| Compound | Case | Theory | Remark | net Rh gain per ALD cycle at a substrate temperature of 100 °C [atoms/nm²] |
|---|---|---|---|---|
| Rh(Me-amd)(CO)2/O2/CH3OH thermal ALD process for Rh on Rh(111) | doses: 10 Pa for 2 s then 100 Pa for 10 s then 100 Pa for 10 s, with 5 s purges, Me-amd: N,N'-dimethylacetamidinate | a mean-field microkinetic model on optB88-vdW//rev-vdW-DF2 (worse than guessing on published processes) | this model missed its lab check; the model has no sink for the precursor's carbon, so any that stays limits growth; no growth of Rh, with solid C favoured; that may be false, as this functional puts deposition too far uphill; not yet steady | 0.0071 |